WC gives PRhF6 (R-3, No. 148) a ΔHf of -1.8 eV atom⁻¹.

PET-MAD-S 1.6 (machine-learned potential) predicts that Ge5Pb3C6 (Cm, No. 8) has a ΔHf of 0.7 eV atom⁻¹.

MS2 gives RbY2TlSe4 (P-6m2, No. 187) a ΔHf of -1.7 eV atom⁻¹.

PET-OMat-S (machine-learned potential) gives TaNbSn (I4mm) a ΔHf of -0.1 eV atom⁻¹.

r2SCAN+SOC predicts that ZrZnAg (I4mm, No. 107) has a ΔHf of -0.1 eV atom⁻¹.

DFT-PBEsol predicts that Cu2AgAlS4 (I-42m, No. 121) has a ΔHf of -0.5 eV atom⁻¹.

DFT-r2SCAN gives BiSb3Nb4O16 (P1, No. 1) a ΔHf of -2.3 eV atom⁻¹.

r2SCAN+D3(BJ)-ATM+SOC predicts that Ti3TaGa2C2 (P3m1, No. 156) has a ΔHf of -0.9 eV atom⁻¹.